Q: What does LDA on r2SCAN+rVV10 geometries give for a polar o-phase (Pca21) HfO2 (001) film with 6 layers of metal ions and vacuum on both sides (polar c axis, 26 Å² surface cell with 2 H2O adsorbed per face and 1 H⁺ moved from the P+ face to the P− face) (remark: not checked against measurements)?
A: The E_surf (mean of both faces, relative to the crystal and free H2O at 0 K) is -0.63 J m⁻², the excess energy over the bulk monoclinic (P21/c) polymorph and free H2O molecules at 0 K is -122.0 meV per cation and the ΔE_bulk of the parent phase relative to the m-phase (P21/c) is 48.6 meV per cation.

Task: estimate the PBEsol on r2SCAN+rVV10 geometries result for a polar o-phase (Pca21) Hf0.5Zr0.5O2 (001) film with 8 layers of metal ions and vacuum on both sides (1 × (F⁻ adsorbate on the positive side, substitutional F at an O site on the negative side) per 26 Å² cell, Hf and Zr occupying alternate planes, polar along c) (remark: not checked against measurements).
Answer: E_surf (mean of both faces, relative to the crystal and free HF and H2O at 0 K) 1.03 J m⁻², formation energy relative to bulk monoclinic P21/c and gas-phase HF and H2O at 0 K 268.4 meV per cation, ΔE_bulk of the parent phase relative to the m-phase (P21/c) 55.8 meV per cation and vacuum level step across the film (positive-polarization side minus negative-polarization side) -0.75 eV

Task: estimate the r2SCAN+rVV10 result for a freestanding ZrO2 membrane with (-111) faces and 5 cation layers, derived from the monoclinic P21/c polymorph (ε_xx = ε_yy = -1.5%, clean slab) (remark: not checked against measurements).
Answer: E_surf (mean of both faces, relative to the equally strained crystal) 1.32 J m⁻², energy relative to the unstrained bulk monoclinic (P21/c) phase 374.9 meV per cation, energy of the bulk counterpart under the same strain above the strain-free bulk P21/c phase 21.0 meV per cation and absolute electrostatic potential energy difference between the vacuum regions on either side of the slab 0.00 eV

Task: estimate the one-shot HSE06 on r2SCAN+rVV10 orbitals and geometries result for a self-standing TiO2(010) film of 6 cationic layers derived from the bulk brookite structure (indexed with a = 9.2 Å, b = 5.4 Å, c = 5.1 Å, no adsorbates) (remark: not checked against measurements).
Answer: E_surf (mean of both faces) 0.91 J m⁻²